{"compound": "Si0.5Ge0.5(100)-(2×1) with the dangling bond of each dimer atom saturated by one H", "system": "reaction Ge-H* + SiHCl3 → Ge-Cl* + SiH2Cl2, 1.22 nm² supercell, gas pressure 10 Pa", "method": "transition-state theory on rev-vdW-DF2//r2SCAN+rVV10", "remark": "this method missed its lab check on sticking probabilities; one random arrangement of the alloy", "activation energy of the reaction from the adsorbed state, from the local Arrhenius slope at 250 °C [eV]": 1.23, "common logarithm of the forward reaction rate coefficient (per second, from the adsorbed state) at 250 °C": 0.5, "log10 of the back-reaction rate constant in s⁻¹ at 250 °C": 1.8, "log10 of the fraction of impinging molecules that react at 250 °C": -13.5}
{"compound": "Mg-on-Ru substitutional defect at a CsCl-type RuAl Σ5 (310)[001] symmetric tilt CSL boundary", "system": "segregant areal density 1.18 nm^-2", "method": "LAK + Landauer transport", "remark": "the same calculation in r2SCAN missed its lab check on pure metals' clean boundaries; may not be converged", "solute contribution to the specific grain boundary resistance [fΩ m²]": -0.19, "RA product [fΩ m²]": 2.38, "mean electron reflection probability [%]": 75.6, "Landauer G/A [×10¹⁵ S/m²]": 0.3176}
{"compound": "isolated system of one neutral oxygen atom and one neutral sodium atom", "system": "state: lowest found, energy reference: free atoms", "method": "scalar-relativistic r2SCAN", "remark": "not checked against measurements", "interatomic potential at 1.3 Å [eV]": 4.073, "interatomic potential at 1.4 Å [eV]": 1.300, "interatomic potential at 1.5 Å [eV]": -0.446, "interatomic potential at 1.6 Å [eV]": -1.506}
{"compound": "the reaction Al(N(CH3)2)3* + CuCl* → Al(N(CH3)2)3Cl* + Cu* on Al-terminated θ-CuAl2(001)", "method": "RPBE//rev-vdW-DF2", "remark": "this method puts whole depositions too far uphill; the surface itself rearranges", "surface reaction energy ΔE, each adsorbate in its own cell [eV]": 0.13}
{"compound": "SiOₓ glass (x = 1.5, simulated as Si44O66)", "system": "one H2O molecule, saddle-point configuration at one amorphous cell's Si10O9 ring bottleneck, nearest atom 2.52 Å from the center in the gas-free matrix, minimum penetrant–matrix distance H–O 1.76 Å", "method": "r2SCAN+rVV10", "remark": "the glass is a bond-switching model", "7th highest harmonic frequency of the guest (host atoms fixed) [cm-1]": 230, "8th highest harmonic frequency of the guest (host atoms fixed) [cm-1]": 180}
{"compound": "trisilylamine adsorbed on fluorinated α-Al2O3(0001), with 15.3 bridging F per nm²", "system": "molecularly adsorbed at 0.73 per nm²", "method": "r2SCAN+rVV10", "deformation energy of the substrate [eV]": 0.00, "deformation energy of the adsorbate [eV]": 0.03, "interaction energy between the distorted adsorbate and distorted surface [eV]": -0.42, "ΔEc,nl on adsorption (nonlocal dispersion term) [eV]": -0.32}
{"compound": "monoclinic HfO2", "space_group": "P21/c", "system": "Mo on Hf's site, charge -1, spin 3/2, about C1 symmetry, nucleus: Hf with 7 O at 2.05 to 2.26 Å, 3.38 Å from the atom with the most spin", "method": "r2SCAN on HSE06 geometries", "remark": "hardly checked against measurements for such a metal; the isotropic part lacks core polarization", "¹⁷⁷Hf isotropic hyperfine parameter a_iso [MHz]": 4.31, "¹⁷⁷Hf anisotropic hyperfine parameter b (A∥ = a + 2b) [MHz]": -0.13}
{"compound": "CoSi2", "space_group": "Fm-3m", "system": "vacancies created by randomly removing Si atoms, 4% of Si sites, equivalent to 2.9 per 100 total lattice sites", "method": "DFT (PBEsol)", "minimum Co–Co nearest-neighbor distance [Å]": 3.19, "closest Co···Si contact [Å]": 2.24, "minimum Si–Si nearest-neighbor distance [Å]": 2.51}
{"compound": "AlMe3 adsorbed on GaN(10-10), with one OH on each top Ga and one H on each top N", "system": "molecularly adsorbed at 1.01 per nm²", "method": "HSE06-D3//r2SCAN+rVV10", "remark": "not checked against measurements; counts from the monomer, though the vapour can be largely dimers", "adsorption energy (negative if bound) [eV]": -1.56}
{"compound": "amorphous Si3N4 film surface with NH2 and NH site densities of 4.3 and 4.3 nm⁻², respectively", "system": "H2O adsorbed on a full inhibitor layer of HCOOH (bound by HCOOH + NH2* → CHO2* + NH3; 4.3 per nm²), 1.16 nm² surface unit cell", "method": "r2SCAN+rVV10", "remark": "this method missed its lab check on layers' densities and losses; one patch of a glass that a learned potential made; the slab has a lower form", "adsorption energy for molecular (undissociated) adsorption, negative if favourable [eV]": -0.57}
{"compound": "isolated system of one neutral sulfur atom and one neutral barium atom", "system": "lowest state found, impact parameter b = 0, vs. Ecm", "method": "scalar-relativistic PBE0", "remark": "not checked against measurements", "distance of closest approach at 1000 eV [Å]": 0.584, "distance of closest approach at 3000 eV [Å]": 0.3941}
{"compound": "gas-phase dissociative ionization e⁻ + GeMe(SiH3) → Ge(SiH3) + CH3⁺ + 2 e⁻", "method": "B2GP-PLYP-D3(BJ)//ωB97X-D3(BJ)", "remark": "not checked against measurements", "thermochemical threshold at 0 K [eV]": 12.39}
{"compound": "a-SiO2 with 4.1 surface OH sites per nm²", "system": "etch step (*O)3SiF + CH3F(g) → (*O)2SiF2 + *OCH3 (CH3F breaking the Si-O back bond), Si center, neighbors before reaction F (1.58 Å), O (1.60 Å), O (1.61 Å) and O (1.63 Å), scission of the 1.63 Å bond, 1.45 nm² cell", "method": "HSE06-D3(BJ)//r2SCAN+rVV10 with a CCSD(T) cluster correction", "remark": "r2SCAN+rVV10 missed its lab check on barriers; one patch of a glass that a learned potential made; one site of one small amorphous model; the reference surface relaxed to a lower form; the surface is metastable, as it has a lower form", "Ea (from the adsorbed state) [eV]": 2.80, "ΔETS vs. isolated reactants [eV]": 2.44, "ΔE‡_rev [eV]": 3.90, "overall energy barrier (largest rise from any state to a later one) [eV]": 2.80}
{"compound": "Al(acac)I* dissociation to AlI* and acac* on Al/Rh-terminated RhAl(110)", "system": "acac: acetylacetonate", "method": "harmonic transition-state theory on rev-vdW-DF2", "remark": "this method missed its lab check on barriers", "log10 kb (s⁻¹ per site, unit coverages) at 300 °C": 9.1}
{"compound": "LuPb3", "space_group": "Pm-3m", "method": "r2SCAN + Boltzmann transport with electron-phonon scattering", "remark": "this method missed its lab check; the phonons aren't converged", "phonon-limited electrical resistivity at 295 K [μΩ cm]": 31.9, "electron mean free path λ at 295 K, from the ρλ product and the phonon-limited resistivity [nm]": 3.11}
{"compound": "transition state of the gas-phase reaction MoH2Cp2 + Si(OH)(OSiH3)3 → MoH(OSi(OSiH3)3)Cp2 + H2", "system": "singlet path; second reactant: a molecular model of a lone silanol; surface modeled: silica", "method": "ωB97X-D3(BJ)", "H–H bond-forming distance [Å]": 0.79, "forming H···H Mayer bond order": 0.77}